Simulation summary

At the HSE06-D3(BJ)//r2SCAN+rVV10 level, the reaction Ru(PhEt)(Et-chd·H)* + H2 → RuH(PhEt)(Et-chd·H)* + H* (with that H on an atom that held the fragment) on hydroxylated monoclinic ZrO2(-111), with 4.5 bridging OH per nm², carrying the product of O-H* + Ru(PhEt)(Et-chd) → O-Ru(PhEt)(Et-chd·H)* (1.33 nm² cell) (remark: not checked against measurements; a higher saddle may lie on the way; a lower path may exist; an unconfirmed saddle; the reference surface relaxed to a lower form; the surface rearranged as it relaxed) shows a TS energy relative to separated reactants of 0.76 eV.

According to transition-state theory on r2SCAN+rVV10, the reaction MoO2(acac)2 → MoO2(acac)* + acac* (MoO2(acac)2 = bis(acetylacetonato)dioxomolybdenum) on bare Cu(111) (1.48 nm² cell, gas at 10 Pa) (remark: this method missed its lab check on sticking probabilities; a higher saddle may lie on the way; crowded by its periodic images; the product can fall back, so it assumes a further step that takes 1 s; the saddle may be that of another motion; with estimated vibrations) has a common logarithm of the net per-site reaction rate in s⁻¹ at 150 °C, competition from other reactions ignored of -6.0, a common logarithm of the net per-site reaction rate in s⁻¹ at 250 °C, competition from other reactions ignored of -5.2, a common logarithm of the net per-site reaction rate in s⁻¹ at 350 °C, competition from other reactions ignored of -4.6 and a common logarithm of the net per-site reaction rate in s⁻¹ at 450 °C, competition from other reactions ignored of -4.6.

At the r2SCAN+rVV10 level, tetraisopropoxohafnium adsorbed on a full inhibitor layer of aniline (bound by aniline → C6H6N* + ½ H2; 2.7 per nm²), less one molecule per cell, on clean (110) facet of W (1.48 nm² cell) shows a shortest Hf–W distance between the molecule and the surface (Hf in the molecule, W in the surface) of 3.02 angstrom, a shortest O–W distance between the molecule and the surface (O in the molecule, W in the surface) of 2.11 angstrom, a z(Hf, precursor) − z(top heavy atom, undisturbed layer) of 0.6 angstrom and a q$_{Bader}$ of the adsorbed molecule of -0.30 e.

According to transition-state theory on rev-vdW-DF2//r2SCAN+rVV10, tetrakis(dimethylamido)hafnium adsorbed on a full inhibitor layer of butanoic acid (bound by nPrCOOH + OH* → C4H7O2* + H2O; 5.0 per nm²), less one molecule per cell, on OH-terminated amorphous HfO$_2$ (6.7 OH nm⁻²) (1.19 nm² cell) (remark: not checked against measurements; one patch of a glass that a learned potential made; with estimated vibrations) has a decadic logarithm of the molecular desorption rate constant in s⁻¹ at 150 °C of 11.9.

According to transition-state theory on r2SCAN+rVV10, the reaction O-H* + MoO2Cl2 → O-MoO2Cl* + HCl at a full inhibitor layer of trimethoxy(phenyl)silane (bound by SiPh(OMe)3 + H* → SiC8H11O2* + CH4O; 1.8 per nm²) on OH-terminated amorphous Al$_2$O$_3$ (7.2 OH nm⁻²) (1.11 nm² cell, gas at 10 Pa) (remark: not checked against measurements; one patch of a glass that a learned potential made; the slab has a lower form; with estimated vibrations) has a common logarithm of the net per-site reaction rate in s⁻¹ at 250 °C, competition from other reactions ignored of -1.9, a common logarithm of the net per-site reaction rate in s⁻¹ at 400 °C, competition from other reactions ignored of -1.8 and a common logarithm of the net per-site reaction rate in s⁻¹ at 550 °C, competition from other reactions ignored of -1.7.

According to transition-state theory on HSE06-D3(BJ)//r2SCAN+rVV10, the reaction O-H* + AlH3(NMe3) → O-AlH2(NMe3)* + H2 (AlH3(NMe3) = trihydrido(trimethylamine)aluminium) at a full inhibitor layer of (dimethylamino)trimethylsilane (bound by SiMe3(NMe2) + H* → SiC3H9* + C2H7N; 2.8 per nm²) on OH-terminated amorphous SiO$_2$ (4.1 OH nm⁻²) (1.45 nm² cell, gas at 10 Pa) (remark: not checked against measurements; one patch of a glass that a learned potential made; the slab has a lower form; with estimated vibrations) has a common logarithm of the net per-site reaction rate in s⁻¹ at 150 °C, competition from other reactions ignored of -10.4, a common logarithm of the net per-site reaction rate in s⁻¹ at 250 °C, competition from other reactions ignored of -8.6 and a common logarithm of the net per-site reaction rate in s⁻¹ at 350 °C, competition from other reactions ignored of -7.3.

According to HSE06-D3(BJ)//r2SCAN+rVV10, the reaction GeCl4 → GeCl3* + Cl* (opening one of the surface's Si-Ge bonds) on Si0.5Ge0.5(100)-(2×1), with one Cl on each dimer atom (1.22 nm² cell) (remark: r2SCAN+rVV10 missed its lab check on barriers; a lower path may exist; one random arrangement of the alloy) has an activation energy E$_a$ referenced to the adsorbed state of 2.90 eV and a TS energy relative to separated reactants of 2.52 eV.

According to transition-state theory on rev-vdW-DF2//r2SCAN+rVV10, H2 adsorbed on β-Si3N4(0001) with 6.0 OH and 6.0 NH per nm², carrying the product of O-H* + Ru(EtCp)(NC4H4) → O-Ru(EtCp)* + pyrrole (1.50 nm² cell, gas at 10 Pa) (remark: not checked against measurements; the slab has a lower form) has a log10 of the equilibrium site occupancy (fraction of sites) by the intact molecule at 250 °C, neglecting reactions of -5.9.

According to r2SCAN+rVV10, H2 adsorbed on amorphous MoO3 with 4.1 OH per nm² (a model of molybdenum's native oxide), carrying the product of O-H* + Ru(EtCp)2 → O-Ru(EtCp)* + EtCpH (1.46 nm² cell) (remark: one patch of a glass that a learned potential made; the reference surface relaxed to a lower form) has a shortest H–O distance between the molecule and the surface (H in the molecule, O in the surface) of 2.86 angstrom and a q$_{Bader}$ of the adsorbed molecule of 0.01 e.

At the transition-state theory on optB88-vdW//r2SCAN+rVV10 level, the reaction O-H* + MoCl5 → O-MoCl4* + HCl at a full inhibitor layer of ethanol (bound by EtOH + OH* → C2H5O* + H2O; 4.7 per nm²), less one molecule per cell, on OH-terminated amorphous Ta$_2$O$_5$ (4.7 OH nm⁻²) (1.27 nm² cell, gas at 10 Pa) (remark: not checked against measurements; a surface atom is drawn up, over an unknown barrier; from a constrained structure, not a true saddle; one patch of a glass that a learned potential made; the inhibitors move aside, over an unknown barrier; the slab has a lower form; the top may be a constrained point on the way into the layer; with estimated vibrations) shows an Arrhenius activation energy at 400 °C, relative to the adsorbed state of 0.95 eV, a common logarithm of the rate coefficient for the reverse process (per second) at 400 °C of 5.5 and a log10 of the reaction probability at 400 °C of -1.7.

According to r2SCAN+rVV10, the reaction [C4H9O3P]H* + Hf(NMe2)4 → [C4H9O3P]Hf(NMe2)3* + HNMe2 (Hf(NMe2)4 = tetrakis(dimethylamido)hafnium) at a full inhibitor layer of butylphosphonic acid (bound by BuPO3H2 → PC4H10O3* + ½ H2; 4.8 per nm²) on clean (111) facet of Pt (1.67 nm² cell) (remark: not checked against measurements; a chelated product may be lower) has an energy of the adsorbed products relative to the separated reactants of -2.75 eV and a reaction energy from the separated reactants to the separated products of -2.05 eV.

At the transition-state theory on ωB97M-V//r2SCAN+rVV10 level, the reaction HfCl4 → HfCl3* + Cl* at a full inhibitor layer of (dimethylamino)trimethylsilane (bound by SiMe3(NMe2) + H* → SiC3H9* + C2H7N; 2.8 per nm²), less one molecule per cell, on hydroxylated (0001) surface of wurtzite ZnO with 5.6 bridging OH groups per nm² (1.44 nm² cell, gas at 10 Pa) (remark: not checked against measurements; the polar slab has an unscreened field; the product can fall back, so it assumes a further step that takes 1 s; with estimated vibrations) shows a common logarithm of the net per-site reaction rate in s⁻¹ at 150 °C, competition from other reactions ignored of -5.5, a common logarithm of the net per-site reaction rate in s⁻¹ at 250 °C, competition from other reactions ignored of -4.3 and a common logarithm of the net per-site reaction rate in s⁻¹ at 350 °C, competition from other reactions ignored of -3.5.

According to transition-state theory on r2SCAN+rVV10 (no better than guessing on published processes), the initial uptake of MoOCl4 with no inhibitor on Si(100)-(2×1), with one NH2 and one H on each dimer, and every NH2 on the same side of the row versus amorphous SiO2 with 4.1 OH per nm² (precursor at 10 Pa) (remark: this method missed its lab check on sticking probabilities; first steps on ideal surfaces, not a film's selectivity; one patch of a glass that a learned potential made; the slab has a lower form; this approach missed its lab check on selectivity) has a log10 rate ratio for precursor uptake on nitrided Si versus SiO$_2$ (nitrided Si over SiO$_2$) at 250 °C of 1.2, a log10 rate ratio for precursor uptake on nitrided Si versus SiO$_2$ (nitrided Si over SiO$_2$) at 400 °C of 1.6 and a log10 rate ratio for precursor uptake on nitrided Si versus SiO$_2$ (nitrided Si over SiO$_2$) at 550 °C of 1.8.

According to r2SCAN+rVV10, bis(ethylcyclopentadienyl)ruthenium adsorbed on a full inhibitor layer of butylsilane (bound by SiH3(nBu) → SiC4H11* + ½ H2; 5.6 per nm²), less one molecule per cell, on clean TiN(100) (1.78 nm² cell) (remark: not checked against measurements) has an E$_{ads}$ of the molecule (negative = bound) of -0.63 eV.

At the transition-state theory on optB88-vdW//r2SCAN+rVV10 level, the reaction CoCp(CO)2 → Co(CO)2* + C5H5* (CoCp(CO)2 = dicarbonyl(cyclopentadienyl)cobalt) at a full inhibitor layer of acetylacetone (enol) (bound by Hacac → C5H7O2* + ½ H2; 2.7 per nm²), less one molecule per cell, on clean (0001) facet of Co (1.47 nm² cell, gas at 10 Pa) (remark: not checked against measurements; from a constrained structure, not a true saddle; other bonds change too; the product can fall back, so it assumes a further step that takes 1 s; with estimated vibrations) shows a common logarithm of the net per-site reaction rate in s⁻¹ at 150 °C, competition from other reactions ignored of -9.9, a common logarithm of the net per-site reaction rate in s⁻¹ at 250 °C, competition from other reactions ignored of -8.0 and a common logarithm of the net per-site reaction rate in s⁻¹ at 350 °C, competition from other reactions ignored of -6.6.

According to transition-state theory on HSE06-D3(BJ)//r2SCAN+rVV10 (no better than guessing on published processes), the initial uptake of (cyclopentadienyl)tris(dimethylamido)hafnium with no inhibitor on amorphous Si3N4 with 4.3 NH2 and 4.3 NH per nm² versus amorphous SiO2 with 4.1 OH per nm² (precursor at 10 Pa) (remark: r2SCAN+rVV10 missed its lab check on sticking probabilities; first steps on ideal surfaces, not a film's selectivity; one patch of a glass that a learned potential made; the slab has a lower form; this approach missed its lab check on selectivity; uptake on Si3N4 may be too low) has a difference in log10 uptake rate between Si$_3$N$_4$ and SiO$_2$ (150 °C, first minus second) of -1.3, a difference in log10 uptake rate between Si$_3$N$_4$ and SiO$_2$ (250 °C, first minus second) of -2.6 and a difference in log10 uptake rate between Si$_3$N$_4$ and SiO$_2$ (350 °C, first minus second) of -3.5.